Q: What does RPBE//rev-vdW-DF2 give for the reaction H2* + Cl* → HCl* + H* on Al-terminated γ-TiAl(110) (remark: not checked against measurements)?
A: The energy change of the surface reaction, each species adsorbed on its own is 0.60 eV.

Task: estimate the HSE06 on r²SCAN geometries result for a Zn atom (bonded to 4 O at 1.85 to 2.07 Å) in a-InGaZnO₄ (defect-free, melt-quenched sample 4) (remark: such values missed their lab check; a learned potential made the glass).
Answer: electric quadrupole interaction constant C_Q(⁶⁷Zn) -29.4 MHz

Q: What does PBE0-D3(BJ) give for the gas-phase reaction Ru(CO)4(PF3) → Ru(CO)3(PF3) + CO?
A: The initial-state Ru-C bond length for the ligand that is lost is 1.941 Å, the total Wiberg-Mayer bond order to the leaving ligand is 0.77, the relaxed force constant of the cleaved bond, before cleavage is 243 N/m, the total Bader charge of the departing ligand in the reactant complex is -0.17 e and the electronic dissociation energy with fragments kept at their geometries in the reactant is 194 kJ mol⁻¹.

Q: What does HSE06 give for a zirconium–vacancy defect pair (Zr_{Hf}–v_{O}) in monoclinic HfO₂ (P2₁/c) (oxygen site having 3 hafnium neighbours, mean distance 2.08 Å, excess of spin-up over spin-down worth 1 μB at charge +1 and 0 μB at charge 0, charge 0 relaxed to a metastable form) (remark: such values missed their lab check)?
A: The reorganisation energy λ for q = +1, starting at the q = 0 equilibrium geometry is 1.04 eV, the Huang–Rhys factor on the q = +1 potential energy surface, starting from the q = 0 structure is 32, the 1D effective phonon energy ħΩ, charge +1, +1/0 CCD is 26 meV, the reorganisation energy λ for q = 0, starting at the q = +1 equilibrium geometry is 0.97 eV, the Huang–Rhys factor on the q = 0 potential energy surface, starting from the q = +1 structure is 31 and the 1D effective phonon energy ħΩ, charge 0, +1/0 CCD is 25 meV.

Task: estimate the harmonic transition-state theory on optB88-vdW//rev-vdW-DF2 result for conversion of the ring species cyclo[CH₂CH₂CH₂CH₂CH₂CH₂]* to cyclo[CH₂CH₂CH₂CH₂CH₂CH]* with release of H* onto Mo(111) (remark: the same calculation in rev-vdW-DF2 missed its lab check on barriers).
Answer: 200 °C forward rate constant, log10(k/s⁻¹) 7.4, 300 °C forward rate constant, log10(k/s⁻¹) 8.3, 400 °C forward rate constant, log10(k/s⁻¹) 8.9, 300 °C reverse rate constant per site at unit coverages, log10(k/s⁻¹) 6.2 and log10 of the reaction probability per gas-surface collision at 300 °C -1.1

Q: What does LDA give for Mg/Zr co-doped rocksalt GaN with 25% Mg and 25% Zr on the cation sites (stress-free, Ga₂₄Mg₁₂Zr₁₂N₄₈ SQS supercell, one configuration) (remark: the same calculation in r2SCAN+rVV10 missed its lab check)?
A: The ΔE relative to wurtzite is 164.4 meV per formula unit.

Q: What does PBEsol give for a cluster of 6 Ti atoms on TiN(111) where the next N layer is replaced in full by O (without surface reaction) (remark: the same calculation in r2SCAN+rVV10 missed its lab check; its magnetic state differs between methods; an idealized termination)?
A: The energy of the heaped or upright form less the flat-lying form is 0.53 eV.

Task: estimate the r²SCAN+rVV10 result for SiMe2(NMe2)2 adsorbed on diamond(100)-(2×1), with one H on each dimer atom (molecular adsorption, coverage 0.99 nm⁻²).
Answer: shortest adsorbate-surface H···H contact (non-bonded) 2.23 Å and maximum change in Si–N bond length upon adsorption 0.021 Å

Task: estimate the HISS result for a palladium substitutional on silicon (Pd_{Si}) in low quartz (SiO₂) (total spin moment of 1 μB in the -1 charge state and 0 μB in the -2 charge state, with a metastable structure in the -1 charge state) (remark: a lower state was found; this method missed its lab check).
Answer: trap level E_t − E_v (-1/-2) 5.54 eV and trap depth E_c − E_t (-1/-2) 3.43 eV

Q: What does PBEsol + Landauer transport give for the Σ99 (7 7 10)[1-10] symmetric tilt grain boundary in bcc W (remark: the same calculation in r2SCAN missed its lab check)?
A: The area-specific resistance is 1.14 fΩ m², the average electron reflection coefficient is 51.5 % and the Landauer–Büttiker conductance per unit area is 0.4495 ×10¹⁵ S/m².

Task: estimate the r²SCAN+rVV10 result for a Pca2_1 Hf₀.₅Zr₀.₅O₂ (111) slab in vacuum (5 cation layers) (polar c axis, layer-by-layer Hf/Zr ordering, 1 adsorbed H₂O per face per 45 Å² surface unit cell) (remark: not checked against measurements).
Answer: parent-crystal ΔE vs. bulk monoclinic (P21/c) 38.7 meV per cation

Task: estimate the RPBE on r²SCAN geometries result for tungsten vacancy diffusion in W₂C (P3̄1m) (self-diffusion, chemical potential range limited by elemental solids or spontaneous vacancy formation, neighboring compounds on the phase diagram disregarded) (remark: the same calculation in r2SCAN missed its lab check; diffusion in real samples may be far faster).
Answer: Q with thermal equilibrium vacancies (W-rich limit) 4.06 eV and Q with thermal equilibrium vacancies (C-rich limit) 4.01 eV

Task: estimate the a mean-field microkinetic model on optB88-vdW//rev-vdW-DF2 (worse than guessing on published processes) result for thermal ALD of rhodium on Rh(211) with [RhCl(PF₃)₂]2 as the precursor and O₃ as the co-reactant (doses: 10 Pa for 2 s then 100 Pa for 10 s, with 5 s purges) (remark: this model missed its lab check; every site acts as a step edge in the model; saturation is unsure, as dense layers rebuild the surface; unlimited, CVD-like growth from an endless supply of gas, with solid RhO2 favoured).
Answer: net number of Rh atoms deposited per unit area per cycle at 400 °C 16 atoms/nm²

Task: estimate the r²SCAN-D4//PBE0-D3(BJ) result for the gas-phase reaction GeHEt3 → GeEt3 + H.
Answer: bond-breaking enthalpy at 298 K 344.6 kJ mol⁻¹

Task: estimate the HSE06 result for an O vacancy with 2 Al in place of Hf and Zr beside it near the interface of orthorhombic Hf0.5Zr0.5O2(100) on amorphous SiO2 (in o-Hf₀.₅Zr₀.₅O₂, 0.3 Å away from interface 1) (remark: one site in one model).
Answer: net spin magnetic moment in charge state -2 0.00 μB

Q: What does RPBE on r²SCAN geometries give for vacancy-mediated lithium diffusion in MoSi₂ (I4/mmm) (on the Si sublattice, in a pair with one Si vacancy) (remark: not checked against measurements; may not be converged with the cell's size)?
A: The binding energy of the solute–vacancy pair (positive values mean binding) is -0.56 eV.

Q: What does r²SCAN+rVV10 give for the reaction Hf(NMe2)4 → C8H23HfN4* + H* (by C-H scission; Hf(NMe2)4 = tetrakis(dimethylamido)hafnium) at a full inhibitor layer of hexamethyldisilazane (bound by SiMe3(NHSiMe3) → Si2C6H18N* + ½ H2; 1.9 per nm²), less one molecule per cell, on bare (0001) face of ruthenium (lateral cell area: 1.57 nm²) (remark: other bonds change too)?
A: The Bader charge of the reacting Ru atom at the transition state is 0.07 e, the Bader charge of the reacting C atom at the transition state is 0.14 e and the Bader charge of the reacting H atom at the transition state is -0.02 e.

Task: estimate the PBEsol result for Sr-site-substituted SrTiO₃ in the perovskite structure (3 Ba per 4 f.u.) (lowest arrangement found, (110) film clamped to the lattice of SrRuO3, space group Pmm2, pseudocubic axes a ≤ b, single domain at 0 K and fixed strain) (remark: the same calculation in r2SCAN+rVV10 missed its lab check; for one orientation of the dopants; the cell is polar, so this may be a frozen ferroelectric's response; r2SCAN+rVV10 missed a lab check of how strain shifts anatase's soft mode; omits the quantum motion that keeps real SrTiO3 non-polar).
Answer: field-induced polarization perpendicular to the film at 1 MV/cm, for the softer field polarity 5.31 μC/cm² and dielectric energy storage density under 1 MV/cm perpendicular to the film for the softer field sign 2.84 J/cm³

Q: What does transition-state theory on HSE06-D3(BJ)//r²SCAN+rVV10 give for the etch step CH3Cl(g) → CH3 (on 1 Si) + Cl (on 1 Si) (CH3Cl breaking its C-Cl bond) on p(2×2) asymmetric-dimer reconstruction of bare Si(100) (lateral cell area of 1.18 nm²) (remark: not checked against measurements)?
A: The log10 of the rate per empty site in s⁻¹ for gas-phase reactant at 1 Torr crossing the barrier at 600 °C is 4.6, the log10 of the rate coefficient in s⁻¹ for crossing the activation barrier from the adsorbed state, 25 °C is 8.9, the log10 of the rate coefficient in s⁻¹ for crossing the activation barrier from the adsorbed state, 250 °C is 10.5 and the log10 of the rate coefficient in s⁻¹ for crossing the activation barrier from the adsorbed state, 600 °C is 11.4.

Task: estimate the r²SCAN+rVV10 with PBEsol's Born charges and ε∞ result for rocksalt MgO with 1 Mg replaced by Be in a supercell of 16 formula units ((111) film biaxially strained by 0%, R3m structure, pseudo-cubic cell with a ≤ b ≤ c, single domain, clamped at constant strain, 0 K) (remark: this method missed its lab check; r2SCAN+rVV10 misses the rise in permittivity seen in real (Be,Mg)O films).
Answer: mean static dielectric constant ε_0 9.80, static out-of-plane permittivity 9.67, zero-frequency relative permittivity along a 9.80, static ε_r along b 9.80 and static permittivity parallel to the c axis 9.80

Q: What does r2SCAN give for antisite nickel on the aluminum sublattice (Ni_{Al}) in Ni₅Al₃ (Cmmm) (Al site at Wyckoff position 2b, cell with a < b)?
A: The relaxation volume V_rel calculated with a supercell of 192 lattice sites is -3.7 Å^3, the minimum interatomic distance between the defect atom and Ni is 2.40 Å and the net atomic charge of the Ni defect atom from Bader analysis is -0.35 e.

Task: estimate the rev-vdW-DF2 result for N diffusion into the Al/Sc-terminated Al₃Sc(111) surface (1.1 N atoms/nm², from the lowest-energy site within 2.15 Å below the surface to the lowest-energy site at a depth of 2.15–4.3 Å) (remark: not checked against measurements).
Answer: overall activation energy (no ZPE) 1.37 eV, ΔZPE‡ -0.01 eV and attempt frequency at 300 °C 6.6e+12 s⁻¹

Q: What does r²SCAN+rVV10 give for tricarbonyl(trimethylenemethane)ruthenium adsorbed on a full inhibitor layer of acetylacetone (enol) (bound by Hacac → C5H7O2* + ½ H2; 2.7 per nm²), less one molecule per cell, on bare (111) face of copper (lateral cell area: 1.48 nm²) (remark: the inhibitors move aside, over an unknown barrier)?
A: The minimum interatomic distance between C of the adsorbed molecule and Cu of the substrate surface is 2.05 Å, the precursor Ru height relative to the top of the undisturbed layer (highest heavy atom) is -1.1 Å and the net Bader charge of the adsorbed molecule is -0.86 e.

Task: estimate the LDA result for rutile TiO2 with 2 Al for Ti and 1 O vacancy in 8 formula units (lowest arrangement found, (101) film strained 50% of the way to the lattice of MoO2, space group P1, the ideal rutile cell's axes, single domain at 0 K and fixed strain) (remark: the same calculation in r2SCAN+rVV10 missed its lab check; undoped rutile TiO2 comes out much too soft).
Answer: minimum principal static relative permittivity 25.1, middle eigenvalue of ε_static 30.8 and ε_static (largest eigenvalue) 80.8